Mg₂Sn₅ (101) surface (#127), 7.7-Å-thick slab by DFT (PBEsol) -> density of states within about 0.2 eV of the Fermi energy 0.414 states/eV per atom
Ni₂Sn₃, film with its surfaces parallel to the (0001) planes, approximately 12 Å thick, with Ge on the outermost Sn sites by hybrid DFT (HSE06) (remark: doubtful) -> density of states within about 0.2 eV of the Fermi energy 0.381 states/eV per atom
CaPt₃Si (#107) by hybrid DFT (HSE06) -> density of states within about 0.2 eV of the Fermi energy 0.185 states/eV per atom
TaRu₃Si₂ (101) surface (#123), 11.1-Å-thick slab by r2SCAN+SOC -> density of states within about 0.2 eV of the Fermi energy 0.464 states/eV per atom